| crystal | symmetry | method | remark | result |
|---|---|---|---|---|
| Cl2 Nb1 Te2 | #12 | optB88-vdW | - | DOS within ~0.2 eV of EF 0.344 states/eV per atom |
| Al2 Sc2 Zr1 | #139 | DFT (PBEsol) | - | formation energy -0.18 eV per atom |
| Ir1 Mg4 Rh3 | #166 | r2SCAN meta-GGA | - | ρ_calc 8.411 g/cm^3; mean nearest-neighbour (NN) spacing 2.674 Å; cell parameter a 4.371 Å; unit-cell parameter c 21.41 Å; average distance from the Ir site to its 8 nearest neighbors 2.679 Å |
| Cl6 Cs1 V1 | #148 | r2SCAN meta-GGA | without LO-TO splitting | ω_max(Γ) 345 1/cm |